{"formula": "amorphous InGaZnO4 bearing 6.9 OH groups per square nanometer", "case": "C atom (in C8H25N4Sn; bonded to 3 H and N; one of 8 alike) of reacted Sn(NMe2)4 (turned into C8H25N4Sn (with H from the slab, on Ga and O)), adsorbed at an areal density of 0.86/nm²", "xc": "r2SCAN ΔSCF on r2SCAN+rVV10 geometries", "remark": "not checked against measurements; one small patch, and a learned potential made the glass; the surface is metastable, as it has a lower form; other products may be lower", "core-level C 1s binding-energy shift (relative to C bonded to 3 H and N in gaseous Sn(NMe2)4) [eV]": -0.20, "initial-state part of the C 1s shift (relative to C bonded to 3 H and N in gaseous Sn(NMe2)4) [eV]": 0.82, "final-state (screening) part of the C 1s shift (relative to C bonded to 3 H and N in gaseous Sn(NMe2)4) [eV]": -1.02}
{"formula": "amorphous InZnO_x (In/Zn = 1/1)", "case": "O atom (bonded to 2 In and 2 Zn at 2.08 to 2.21 Å), melt-quench model no. 3, without defects", "xc": "r2SCAN meta-GGA", "remark": "such values missed their lab check; a learned potential made the glass", "quadrupole coupling C_Q of ¹⁷O [MHz]": 1.55, "field-gradient asymmetry η": 0.38}